Calculated properties

Within optPBE-vdW, Ag2ScInBr6 (space group R3) (remark: doubtful) is found to have an effective mass of electrons of 1.37 m_e.

RbLi2BiBr3Cl3 (space group P1) was studied in AM05, where its effective mass of electrons equals 1.02 m_e.

Within mBEEF, Sr3BaS4 (space group Pm-3m) is found to have an effective mass of electrons of 0.46 m_e.

MgP2 (space group Pna21) was studied in LDA, where its effective mass of electrons equals 0.48 m_e.